1. ordered Ga₀.₂₅Al₀.₇₅P [P-43m], Re at the Al position (Re_Al), ordered alloy: r2SCAN (remark: the spin is unsure) number of unpaired electrons in the +2 charge state 2, number of unpaired electrons in the +1 charge state 1, number of unpaired electrons in the 0 charge state 0.0, number of unpaired electrons in the -1 charge state 1, local magnetic moment on the Re atom in charge state +2, within its PAW sphere 1.35 μ_B, local magnetic moment on the Re atom in charge state +1, within its PAW sphere 0.72 μ_B
2. tetragonal (P42/nmc) ZrO₂ co-doped with La on 3.12% and Sc on 3.12% of the cation sites, with compensating vacancies on 1.56% of the O sites, fully relaxed Zr₃₀LaScO₆₃ supercell, one special quasi-random structure: r2SCAN (remark: the same calculation in r2SCAN+rVV10 missed its lab check; the tetragonal cell is distorted, and is tetragonal only on average) mean static relative permittivity at constant strain 43.1, smallest eigenvalue of the static ε_r tensor at zero strain change 20.3, intermediate principal static dielectric constant (strain-clamped) 51.4, greatest principal value of the static relative permittivity tensor at zero strain change 57.6
3. N5 Ta4 [I4/m], B hopping between interstitial positions, fastest direction: [001]: RPBE + harmonic transition-state theory on rescaled r2SCAN geometries and vibrations (remark: not checked against measurements; the barrier for three-dimensional diffusion is at rougher settings; one hop wasn't confirmed by a DFT saddle, so a barrier may be higher; a lower path may have been missed; most of the impurity would be trapped at vacancies, so a measured diffusivity would be lower) common logarithm of the diffusion constant in m² s⁻¹ at 100 °C -34.4, common logarithm of the diffusion constant in m² s⁻¹ at 400 °C -21.7, common logarithm of the diffusion constant in m² s⁻¹ at 800 °C -15.9, apparent activation energy of the diffusion coefficient at 400 °C 2.09 eV, log₁₀[D₀/(m² s⁻¹)] at 400 °C -6.1
4. Al1 N1, Be at the Al position adjacent to an interstitial H atom (Be_Al–Hᵢ), charge 0, atom: N with 1 H at 1.02 Å and 3 Al at 1.89 Å, 1.0 Å from the defect: HSE06 ΔSCF on r2SCAN geometries (remark: such values missed their lab check) N 1s binding energy shift with respect to the pristine bulk 0.96 eV
5. reaction AlH3(N(CH3)3)* → AlH3* + N(CH3)3* on Al-terminated θ-CuAl2(001) precovered with 21.9 Cu per nm², simulation cell of 1.46 nm² in the surface plane: optB88-vdW//rev-vdW-DF2 (remark: the same calculation in rev-vdW-DF2 missed its lab check on clean surfaces' barriers; the layer has a lower arrangement that the search missed; the surface itself rearranges; counts from the reactant's rearranged layer; the layer is metastable) E_a,app (from the gas-phase reactant) -1.71 eV, transition-state energy relative to that on the clean surface, both referenced to the gas phase -0.79 eV
6. conversion of adsorbed CH₃CH(CH₃)OH to adsorbed CH₃CH(CH₂)OH plus adsorbed hydrogen on Ru(0001) covered beforehand by 1.3 DMPD per nm², 1.59 nm² cell, dmpd: 2,4-dimethylpentadienyl: harmonic transition-state theory on rev-vdW-DF2 (remark: this method missed its lab check on clean surfaces' barriers; may be too fast, as any rise to the separated fragments isn't counted) log10 k_fwd (s⁻¹) at 200 °C 6.3, log10 k_fwd (s⁻¹) at 300 °C 7.3, log10 k_fwd (s⁻¹) at 400 °C 8.0
7. an O vacancy in amorphous In-Sb oxide (In:Sb = 5:1), mean over sites: DD-PBE0 (remark: a learned potential made the glass; not checked against measurements) lowest single-step vacancy migration energy, charge state +2 0.56 eV
8. Ga1 P1, O at the P position adjacent to Si at the Ga position (O_P–Si_Ga), charge +1, spin 1/2, about Cs symmetry, nucleus: Si with 1 O at 1.64 Å and 3 P at 2.27 to 2.34 Å, part of the defect, 3.9 Å from the atom with the most spin: PBEsol on HSE06 geometries (remark: this charge is never the stable one; the isotropic part lacks core polarization) ²⁹Si Fermi contact term -15.6 MHz, b(²⁹Si) (A∥ = a + 2b) -2.59 MHz
9. amorphous Ga-Zn oxide (Ga:Zn = 1:5), O atom (bonded to 1 Ga and 3 Zn; to 1 Ga and 2 Zn without the defect; 3.87 Å from the defect) at an O vacancy holding one H (charge +1; as H on metal; the missing O was bonded to 1 Ga and 3 Zn; nearest metals Ga at 1.8 Å, Zn at 2.1 Å, Zn at 2.6 Å, Zn at 2.8 Å and Ga at 3.2 Å): LAK on r2SCAN geometries (remark: such values missed their lab check; a learned potential made the glass) electric quadrupole coupling constant C_Q of the O-17 nucleus 4.11 MHz
10. HfZrO4 [Cmmm], Sr on Zr's site: r2SCAN with HSE06 band edges + a polaron self-interaction correction (remark: the host's gap may be too narrow; the carriers probably lie mostly on the host's atoms) E(−2/−1) - E_VBM 0.82 eV, E_CBM - E(−2/−1) 4.48 eV
11. zircon-type HfSiO₄, Ni at the Hf position (Ni_Hf), total magnetic moment 3 μB for q = +1 and 2 μB for q = 0: r2SCAN + one-dimensional multiphonon theory with HSE06 coupling (remark: the spin is unsure; from an extrapolated curve; such values missed their lab check badly, and real capture can be far faster) σ_p(T = 300 K) for direct multiphonon capture of a hole at a defect of charge 0 3.4e-16 cm²
12. (101) surface of α-cristobalite SiO₂ with 4.9 Q³ silanols per nm², reaction O-SnMe(NMe2)2* + NH3 → O-SnMe(NH2)(NMe2)* + HNMe2 (co-reactant's ligand exchange; following O-H* + SnMe(NMe2)3 → O-SnMe(NMe2)2* + HNMe2; the grafted Sn is bonded to one O of the surface), periodic cell with a 1.63 nm² cross section: rev-vdW-DF2//r2SCAN+rVV10 (remark: r2SCAN+rVV10 missed its lab check on barriers; a barrierless path may exist) activation energy from the adsorbed state 0.40 eV, transition-state energy relative to the separated reactants -0.22 eV, backward activation energy from the adsorbed product complex 0.59 eV, overall energy barrier including desorption (largest rise from any state to a subsequent one) 0.87 eV
13. N3 Nb4 [I4/mmm], Sn diffusing by the vacancy mechanism, substitutional on the Nb site, paired with V_Nb: PBEsol on r2SCAN geometries (remark: not checked against measurements; activation energies built on it missed their lab check) barrier to migration parallel to the (001) plane 3.74 eV, upper bound on the migration barrier for three-dimensional diffusion 4.60 eV, highest transition-state energy among the impurity hops, referenced to the ground-state impurity–vacancy complex 1.40 eV
14. BP (F-43m) with a substitutional selenium concentration of 2.7×10²¹ cm⁻³ (6.25% of the phosphorus sublattice), periodic dopants in charge state q = 0, undoped lattice parameters from r2SCAN, w/o SOC: r2SCAN (remark: not checked against measurements) band velocity at E_F normalised to the undoped value after correction for band folding by the dopant array 0.98, unfolded spectral weight at the Fermi level 91 %, contribution of selenium orbitals to the band on the Fermi surface (FS) 6.9 %, contribution of the replaced host atom to the band at the Fermi surface before doping 3.9 %
15. Al1 Os1 [Pm-3m], Ca diffusing by the vacancy mechanism, substitutional on the Al site, paired with an Al vacancy, chemical potentials limited by the elemental phases or spontaneous vacancy formation, competing compounds neglected: optB86b-vdW on r2SCAN geometries (remark: the same calculation in r2SCAN missed its lab check; an upper bound; diffusion in real samples may be far faster) Os-rich activation energy for diffusion via equilibrium vacancies 5.65 eV, Al-rich activation energy for diffusion via equilibrium vacancies 6.39 eV
16. gallium incorporated at one Si lattice site 5.6 Å beneath the ZrSi₂(021) surface (Si-terminated), lattice constants c < a < b: r2SCAN+rVV10 on rescaled rev-vdW-DF2 geometries (remark: the same calculation in rev-vdW-DF2 missed its lab check on pure metals) substitution energy E_sub with GaH₃ gas minus 3/2 H₂ as the Ga reservoir and solid Si as the Si reservoir -1.35 eV
17. OH-functionalized amorphous Ta₂O₅ (4.7 groups/nm²), reaction O-TiCl3* + H2O → O-TiCl2(OH)* + HCl (co-reactant's ligand exchange; following O-H* + TiCl4 → O-TiCl3* + HCl; the grafted Ti is bonded to two O and one OH of the surface), periodic cell with a 1.27 nm² cross section: r2SCAN+rVV10 (remark: this method missed its lab check on barriers; a higher saddle may lie on the way; one patch of a glass that a learned potential made; the barrier may be largely the molecule's release from another site) activation energy from the adsorbed state 1.02 eV, transition-state energy relative to the separated reactants 0.06 eV, reverse barrier from an intermediate 0.56 eV, overall energy barrier including desorption (largest rise from any state to a subsequent one) 1.19 eV
18. Si(100)-(2×1), with one H on each dimer atom, etch step (*Si)2(*SiH)Si(NH2) + HCl(g) → (*Si)2SiCl(NH2) + *SiH2 (HCl breaking the Si-Si dimer bond), 1.18 nm² cell: rev-vdW-DF2//r2SCAN+rVV10 (remark: not checked against measurements; a proton is already shared or passed in the adsorbed state) adsorption energy ΔE_ads of the unreacted species (more negative = more strongly bound) -0.66 eV
19. complexation of aqueous TaO(OH)₃(H₂O)₂ by C₆H₁₃NO₄ to form Ta(C₆H₁₀NO₄)(OH)₂(H₂O) plus 3 H₂O, ligand, in any protonation state: bicinate: PBE0-D3(BJ)/SMD//B3LYP-D4 with no outer waters (remark: not checked against measurements, and ωB97M-V/SMD's mean absolute error on binding constants is 9.3 log units) log10 equilibrium constant (25 °C) 10.7
20. 2H-MoSe₂, Pt at the Mo position (Pt_Mo): DD-RSH-CAM (remark: spin-orbit coupling matters here, and is left out; less sure for a partly filled d or f shell; a charge may not be stable) E(−2/−1) - E_VBM 1.18 eV, E_CBM - E(−2/−1) 0.20 eV
21. HfO2 [Pca21], interstitial Al: r2SCAN (remark: the spin is unsure; a lower state may be missing) number of unpaired electrons in the +3 charge state 0.0, number of unpaired electrons in the +1 charge state 0.0, number of unpaired electrons in the -1 charge state 0.0, number of unpaired electrons in the -2 charge state 1, number of unpaired electrons in the -3 charge state 0.0, local magnetic moment on the Al atom in charge state -2, within its PAW sphere 0.00 μ_B
22. SrTiO₃ in the cubic Pm-3m structure with 4.17% of the O atoms replaced by Cl (2.1×10²¹ cm⁻³), periodic dopants in charge state q = 0, undoped lattice parameters from r2SCAN, w/o SOC: LAK on r2SCAN geometries (remark: not checked against measurements; forms that distort the whole host were lower) E_F − E_C (undoped host with the same number of electrons in jellium) 0.221 eV
23. MgCl₂(10-14) surface, reaction Mg* + PF3(g) → Mg(PF3)* at a top Mg atom (originally bonded to 5 Cl), lateral cell area of 1.56 nm²: HSE06-D3(BJ)//r2SCAN+rVV10 (remark: not checked against measurements) reaction energy for uptake of the ligand -0.44 eV
24. a-SiOₓ (x = 1.75, Si₄₀O₇₀ model), reaction Si-O + HCl → Si-Cl + H-O of one molecule with one Si-O bond, attack at the Si of one SiO4 unit, 1.63 Å bond taken as typical, leaving O shared by 2 Si with a bridging angle of 137°: transition-state theory on r2SCAN+rVV10 (remark: not checked against measurements; the glass is a bond-switching model; may be several orders of magnitude too high; rough, as the saddle's unstable mode wasn't resolved; no tunnelling or back reaction) log10 of the rate constant in s⁻¹ from the pre-reaction complex at 25 °C -17.7, common logarithm of the rate per bond in s⁻¹ at sorption equilibrium with 1 bar of gas at 25 °C -20.8
25. bare Co(0001), C atom (bonded to 2 H and 2 C; one of 2 alike) of intact adsorbed BuOH, coverage 1.19 per nm²: r2SCAN on r2SCAN+rVV10 geometries ground-state QTAIM charge of C 0.01 e
26. amorphous InGaZnO4, Ga atom (neighbours O at 1.88, 1.93, 1.93 and 1.94 Å; H at 1.68 Å; nearest metal Ga at 3.05 Å; 1.68 Å from the defect) at an O vacancy holding one H (charge -1; as H on metal; the missing O was bonded to 1 In, 2 Ga and 1 Zn; nearest metals Zn at 1.9 Å, Ga at 1.9 Å, In at 2.5 Å, Ga at 2.9 Å and Ga at 3.1 Å): LAK ΔSCF on r2SCAN geometries (remark: not checked against measurements; a learned potential made the glass; it may ionize in a larger cell; metals trap two of the electrons, and in HSE06 such forms are almost never as stable as charge +1; includes a lasting rearrangement of the glass; without the cell's charged background, about 0.2 eV higher per unit of positive charge) ΔBE(Ga 2p) relative to the Ga mean in the defect-free film 0.10 eV
27. reaction 3 Mo(N(CH3)2)4(g) + SiH3N(CH3)2(g) → Mo3Si(s) + 8 HN(CH3)2(g) + 5 CH3NCH2(g): r2SCAN+rVV10//rev-vdW-DF2 (remark: this method missed its lab check, putting depositions too far uphill) electronic contribution to the reaction energy 0.24 eV, free energy of reaction, ΔG_r, at 200 °C and a partial pressure of 1 bar for each gas -6.52 eV, free energy of reaction, ΔG_r, at 300 °C and a partial pressure of 1 bar for each gas -7.89 eV, free energy of reaction, ΔG_r, at 400 °C and a partial pressure of 1 bar for each gas -9.24 eV
28. layered hexagonal (held flat) GaN with Zn on 16.7% of the cation sites and Si on 16.7% of the cation sites, clamped to the wurtzite phase's (0001) plane at 0% biaxial strain, one quasi-random Ga32Zn8Si8N48 cell: LDA (remark: not checked against measurements) a lattice parameter 3.124 Å, lattice constant c 5.006 Å
29. InAs(110) clean surface, reaction N2H4 → NHNH2* + H* (dissociative adsorption), 1.57 nm² slab cell: r2SCAN+rVV10 q_B(reacting As, TS) -0.60 e, q_B(reacting In, TS) 0.93 e, q_B(reacting N, TS) -0.83 e, q_B(reacting H, TS) 0.01 e
30. Ti at the coherent Σ3 (112)[1-10] twin STGB of W (bcc), on W sites, solute coverage 8.13 atoms/nm²: PBEsol+SOC + Landauer transport (remark: the same calculation in r2SCAN missed its lab check on pure metals' clean boundaries; the solute hardly binds there; the solute's site lies off the boundary plane; the solute changed the boundary's structure; the functionals differ widely on the added resistance; may not be converged) excess specific resistance relative to the clean boundary 0.14 fΩ m², area-normalized resistance 1.33 fΩ m², average electron reflection coefficient 51.1 %, ballistic Landauer conductance per unit area 0.3829 ×10¹⁵ S/m²
31. m-ZrO₂, As at the O position (As_O), O site with 4 Zr ligands, mean bond length 2.21 Å, net spin moment 0 μB when the charge is +5 and 1 μB when it is +4, metastable geometry at charge +5: HISS (remark: it has rearranged away from the named sites; one charge is never the lowest (negative U); an unsure charge correction; the carrier changes its orbital on the way; one vibration describes it poorly; the host also self-traps holes; such barriers missed their lab check, and real ones can be far lower) height of the crossing point above the initial-state minimum in the configuration coordinate diagram, hole capture at q = +4 0.11 eV, non-radiative hole-capture barrier by Marcus theory, starting from charge state +4 0.00 eV
32. bare rutile GeO₂(110), ordered monolayer of the amine C12H27N (R-NH2 → RNH2*, R = dodecyl), coverage 3.74 molecules nm⁻², 2 per surface cell: rev-vdW-DF2 (remark: sensitive to the slab's thickness) no. of gauche bonds in tails 0 per cell, mean number of surface anchoring bonds 1 per molecule, average adsorbate–substrate bond length d(N–Ge) 2.12 Å